Computed values

[r2SCAN meta-GGA] Hf4TaZn3 [P4/mmm]: Hf–Zn nearest-neighbor distance = 2.85 Å, Hf–Ta nearest-neighbor distance = 2.96 Å